{"formula": "CsTaF6", "sg": "P63/mmc, hexagonal", "xc": "HSE06", "magnetic moment [μ_B/atom]": 0.00}
{"formula": "PbGeF8", "sg": "Cmmm", "xc": "r2SCAN", "magnetic moment [μ_B/atom]": 0.00}
{"formula": "TiNbCl", "sg": "P4/nmm, tetragonal", "xc": "r2SCAN+D4", "magnetic moment [μ_B/atom]": 0.00}
{"formula": "Y2Ni15Ag2", "sg": "R-3m, rhombohedral", "xc": "r2SCAN", "magnetic moment [μ_B/atom]": 0.36}
{"formula": "Mn4AsCl5", "sg": "Imma, orthorhombic", "xc": "r2SCAN+U+rVV10", "magnetic moment [μ_B/atom]": 0.00}
{"formula": "GdAu", "sg": "Pm-3m", "xc": "PBE", "magnetic moment [μ_B/atom]": 0.00}
{"formula": "LiTi5Ga3", "sg": "P63/mcm, hexagonal", "xc": "r2SCAN", "magnetic moment [μ_B/atom]": 0.00}
{"formula": "Cs5CoO4", "sg": "I-4, tetragonal", "xc": "PBE", "magnetic moment [μ_B/atom]": 0.43}
{"formula": "Li3Ni3ReO8", "sg": "R-3m, rhombohedral", "xc": "r2SCAN+U", "magnetic moment [μ_B/atom]": 0.00}
{"formula": "MnB2", "sg": "R-3m, rhombohedral", "xc": "r2SCAN", "magnetic moment [μ_B/atom]": 0.00, "experiment": "MnB2 (AlB2 type, P6/mmm): saturation moment per atom 0.0633 μB"}
{"formula": "Li2ZnTiO4", "sg": "Pmn21, orthorhombic", "xc": "r2SCAN", "magnetic moment [μ_B/atom]": 0.00}
{"formula": "Na2Mn3F12", "sg": "P312, trigonal", "xc": "r2SCAN+U", "remark": "the magnetic order is undecided", "magnetic moment [μ_B/atom]": 0.65}
{"formula": "Sr2H3(NH2)", "sg": "Imm2, orthorhombic", "xc": "r2SCAN", "magnetic moment [μ_B/atom]": 0.00}
{"formula": "GdAlO3", "sg": "R-3c, rhombohedral", "xc": "r2SCAN", "magnetic moment [μ_B/atom]": 0.00}
{"formula": "KMnO2", "sg": "Pmc21, orthorhombic", "xc": "r2SCAN+U+rVV10", "magnetic moment [μ_B/atom]": 0.00}
{"formula": "Na2CoGeO4", "sg": "P2/c", "xc": "r2SCAN+U", "magnetic moment [μ_B/atom]": 0.00}
{"formula": "Li5Fe3O8", "sg": "Cmm2, orthorhombic", "xc": "r2SCAN+U", "remark": "the magnetic order is undecided", "magnetic moment [μ_B/atom]": 0.00}
{"formula": "RbSnI3", "sg": "P213, cubic", "xc": "r2SCAN+rVV10", "magnetic moment [μ_B/atom]": 0.00}
{"formula": "BaZn2Ga2N4", "sg": "Cm", "xc": "r2SCANh", "magnetic moment [μ_B/atom]": 0.00}
{"formula": "Ba2RuH4", "sg": "I4/mmm, tetragonal", "xc": "r2SCAN", "magnetic moment [μ_B/atom]": 0.00}
{"formula": "Cs2NaFeCl6 double perovskite", "sg": "Fm-3m", "xc": "PBE", "magnetic moment [μ_B/atom]": 0.00}
{"formula": "Fe2GeN3", "sg": "Cmc21, orthorhombic", "xc": "r2SCAN", "magnetic moment [μ_B/atom]": 0.00}
{"formula": "ThOS", "sg": "P4/nmm, tetragonal", "xc": "r2SCAN", "magnetic moment [μ_B/atom]": 0.00}
{"formula": "MgZnS2", "sg": "I-42d, tetragonal", "xc": "PBE", "magnetic moment [μ_B/atom]": 0.00}